Simulation summary

Within r2SCAN on HSE06 geometries, the vacancy–vacancy complex (VO–VO) in hexagonal lanthanum oxide (charge -3, spin 3/2, on the O site with 4 La at a mean 2.39 Å and the O site with 4 La at a mean 2.39 Å, about C2h symmetry, nucleus: La with 5 O at 2.40 to 2.90 Å, with the most spin, mean of 2 alike) (remark: hardly checked against measurements for such a metal; the ground state is unsure; the orbital term is left out, and may be large; the isotropic part lacks core polarization) is found to have an isotropic ¹³⁹La hyperfine coupling a of 196 MHz and an axial ¹³⁹La hyperfine coupling b (A∥ = a + 2b) of 6.66 MHz.